compound, space group, system, functional, remark, result, measured
Al₃Ni (111), "Pm3̄m, No. 221", 6.7-Å-thick slab, PBE, -, specific surface energy 0.70 J/m^2, -
MoSe₄Ta, "Cm, No. 8", "ultrathin sheet, 2 ML", PBE+D3(BJ), -, energy of cleavage 0.65 J/m^2, -
K2PtCl6-type Cl₆Rb₂W, -, -, PET-OMAD-S (machine-learned potential), -, E_f -1.39 eV atom⁻¹, "formation enthalpy -1429 kJ/mol (single crystal, 298 K)"
Ge₂SSe, "Pmc2₁, No. 26", "ultrathin sheet, 4 ML", PBEsol, -, average electron effective mass 1.90 mₑ, -
AlGaO₆Sc₂, "R3, No. 146", -, r²SCAN, doubtful: it includes the strain energy of another functional's geometry, "energy of mixing ΔE_mix (reference states: ScAlO₃ and ScGaO₃, both in space group R3c) 3.878 meV atom⁻¹", -
Al4BAs4Sb, Cm, -, PBE+D4, -, E_f -0.17 eV atom⁻¹, -
WSSe, P3m1, "Cl substituting for Se (site 1 of 4), 1 in 12", LDA, doubtful: it includes the strain energy of another functional's geometry, substitutional energy 0.55 eV, -
Y2SiGeO7, Cm, -, PBEsol, -, volumetric mass density 4.376 g cm⁻³; mean nearest-neighbour (NN) spacing 1.783 Å; lattice constant a 6.912 Å; length of lattice vector b 9.043 Å; lattice parameter c 4.846 Å; lattice parameter β (conventional cell) 102.0 °, -
BeNi, Pm-3m, "(110) surface, 3.7 Å film", r²SCAN, -, computed band gap 0.00 eV, -
WN (tungsten mononitride), "P6₃/mmc, No. 194", "neutral W vacancy (site 2 of 2), N-rich environment, 32 atoms per supercell", BLYP, doubtful: it includes the strain energy of another functional's geometry, formation energy E_f -3.10 eV, -
InAl3N4, P3m1, "(11-20) surface, 4.8 Å film", PBEsol, -, specific surface energy 1.97 J/m^2, -
MgZnO2, Pmn21, "(100) surface, 6.6 Å film", PBE+D3, doubtful: it includes the strain energy of another functional's geometry, specific surface energy 1.42 J/m^2, -
H₄KNa₃, "Pm3̄m, No. 221", -, PBEsol, -, computed band gap 2.77 eV, -
TiSi, -, "(010) film, about 9 Å thick, with C for the outermost Si", LDA, -, density of states N(E) averaged over approximately EF ± 0.2 eV 0.500 states/eV per atom, -
NbSe₇TaTe, "P1, No. 1", -, PBEsol, -, computed band gap 0.00 eV, -
CoNiSi₄ (112̄0), "R3̄m, No. 166", 7.6-Å-thick slab, PBEsol, doubtful: it includes the strain energy of another functional's geometry, specific surface energy 1.80 J/m^2, -
Au₂Ba (112̄0), "P6/mmm, No. 191", 9.6-Å-thick slab, PBE, doubtful: it includes the strain energy of another functional's geometry, specific surface energy 0.58 J/m^2, -
LiNaO₄Ti₂ (010), "C2/m, No. 12", 5.8-Å-thick slab, PBEsol, -, work function 2.51 eV, -
Sc₂O₃ (scandium sesquioxide), "C2/m, No. 12", "(100) surface, 22.6-Å-thick slab", PBEsol, -, ionization potential 6.56 eV, -
Ga₃InSSe₃, "P3m1, No. 156", "Sn replacing In, at a (0001) biaxial strain of +2% (ordered structure's axes), site fraction 1/4", revPBE+D3(BJ), doubtful: it includes the strain energy of another functional's geometry, substitutional energy 1.04 eV, -
NiTi, -, "(010)-oriented film, approximately 10 Å thick", PBEsol, -, work function 4.35 eV, -
ZrN, I4/mmm, "neutral Zr vacancy, under +3% of biaxial strain in the (001) plane, 32-atom cell", PBE, -, average displacement of first-nearest-neighbor atoms away from the defect site 0.089 Å; maximum host-atom displacement 0.116 Å, -
CoAg, R-3m, "(11-20) surface, 5.4 Å film", PBE, -, magnetic moment 0.90 Bohr magnetons per atom, -
GeMg₂N₄Sn, "Pc, No. 7", -, PBEsol, -, hole effective mass (harmonic mean over directions) 0.487 mₑ, -
I₂SSeTa, -, ultrathin sheet, r²SCAN, -, ionization potential 5.18 eV, -
CoNiSi₂ (110), "Pmm2, No. 25", 6.5-Å-thick slab, LDA, -, density of states N(E) averaged over approximately EF ± 0.2 eV 0.610 states/eV per atom; maximum local spin moment 0.000 μB, -
Au₃K₃Sb₂, "R3̄m, No. 166", "Se replacing Sb, 1-in-8 replacement", PET-OMAD-S (machine-learned potential), -, substitutional energy -0.41 eV, -
Cd₂Mg₃Te₆Zn, "P31m, No. 157", -, PBEsol, -, average electron effective mass 0.11 mₑ, -
gray As, R-3m, "sheet, 2 layers", r²SCAN+D3(BJ), -, ionization potential 5.24 eV, -
In3GaSe4, Pm, "sheet, 1 layer", r²SCAN+D3(BJ), -, "computed direct gap Eg,dir 2.126 eV", -
Sr2ZnP2, C2/c, "S substituting for P, 1 in 12", PBE, -, lattice constant a 8.990 Å; length of lattice vector b 12.55 Å; lattice parameter c 6.269 Å; mean dopant-site bond length (CN = 2) 2.743 Å; relative change in volume per atom -0.069 %, -
GaInO₃ (0001), "R3̄, No. 148", 4.7-Å-thick slab, LDA, -, specific surface energy 1.48 J/m^2, -